DFT results

| Compound | Theory | E<sub>rel</sub> (start = 0) [eV] |
|---|---|---|
| Si: silicon with 1 B added and 3 Si removed, in charge state −2, structure f5aa0b | r²SCAN | 0.00 |